## Nb2RhAu2 (Immm)
WC results
density of states within about 0.2 eV of the Fermi level: 0.709 states/eV per atom

## VPd2Cu (P4/mmm), (110) surface, 5.8 Å film
r²SCAN results
density of states within about 0.2 eV of the Fermi level: 0.922 states/eV per atom